Calculated properties

Task: estimate the HSE06 result for Co3Sb(PO4)4 (Pm).
Answer: calculated bandgap 1.93 eV

Task: estimate the r2SCAN result for Sc4RhAg3 (P4/mmm, tetragonal).
Answer: calculated bandgap 0.00 eV

Q: What does HSE06 give for Na4CeNp3N8 (R-3m, rhombohedral)?
A: The calculated bandgap is 0.87 eV.

Task: estimate the r2SCAN result for NaDy(SO4)2·H2O (P3121) (remark: 4f levels left out).
Answer: calculated bandgap 6.69 eV